YAl2Ga2N5 (R3m) / DFT (PBEsol) / minimum optical phonon frequency ω_min at the Γ point (imaginary modes negative): 23.58 cm⁻¹ / mean clamped-ion dielectric constant: 6.182 / directionally averaged long-wavelength refractive index: 2.486 / birefringence (n_e − n_o): -0.151
ordered Sn0.25Si0.75 (P-3m1) / PET-OMAD-S (machine-learned potential) / minimum optical phonon frequency ω_min at the Γ point (imaginary modes negative): 43.83 cm⁻¹
Zr5VC2N4 (P-6m2) / PET-OMAD-S (machine-learned potential) / minimum optical phonon frequency ω_min at the Γ point (imaginary modes negative): 69.42 cm⁻¹
Cu2CdGeSe3Te (Cm), -0.5% uniaxial strain along [010] / MACE-MPA-0 (machine-learned potential) / minimum optical phonon frequency ω_min at the Γ point (imaginary modes negative): 45.96 cm⁻¹
TiRu5 (Cmmm) / PET-OMat-S (machine-learned potential) / minimum optical phonon frequency ω_min at the Γ point (imaginary modes negative): 93.45 cm⁻¹
hexagonal magnesium diboride / PET-OMAD-S (machine-learned potential) / minimum optical phonon frequency ω_min at the Γ point (imaginary modes negative): 326.4 cm⁻¹
MgZrRuCu (P4mm) / PET-OMat-S (machine-learned potential) / minimum optical phonon frequency ω_min at the Γ point (imaginary modes negative): 129.3 cm⁻¹
NaSc2BiO6 (R3), at 4 GPa / DFT (r2SCAN) / minimum optical phonon frequency ω_min at the Γ point (imaginary modes negative): 157.3 cm⁻¹
FePt2Hg (P4/mmm), on the lattice of FePt2Zn / hybrid DFT (HSE06) / minimum optical phonon frequency ω_min at the Γ point (imaginary modes negative): 90.27 cm⁻¹
AgCuTlInTe4 (I-4) / DFT-LDA / minimum optical phonon frequency ω_min at the Γ point (imaginary modes negative): 34.83 cm⁻¹
ordered Ga0.4Al0.6P0.2Sb0.8 (R3m), +3% shear strain between [0001] and [11-20] / DFT (r2SCAN) / minimum optical phonon frequency ω_min at the Γ point (imaginary modes negative): 38.27 cm⁻¹
Co3MoN4 (Pmn21) / DFT (PBEsol) / minimum optical phonon frequency ω_min at the Γ point (imaginary modes negative): -74.30 cm⁻¹